DFT results

* a-SiO2 with an OH site density of 4.1 sites/nm², bis(cyclopentadienyl)dimethylhafnium adsorbed on a full inhibitor layer of trimethoxy(propyl)silane (bound by Si(nPr)(OMe)3 + H* → SiC5H13O2* + CH4O; 2.8 per nm²), less one molecule per cell,, in-plane cell area 1.45 nm², pressure of the gas 10 Pa: transition-state theory on rev-vdW-DF2//r²SCAN+rVV10 (remark: not checked against measurements; one patch of a glass that a learned potential made; the slab has a lower form; with estimated vibrations) log10 of the equilibrium fractional coverage of the molecular (non-dissociated) precursor state at 250 °C, ignoring its reactions -7.9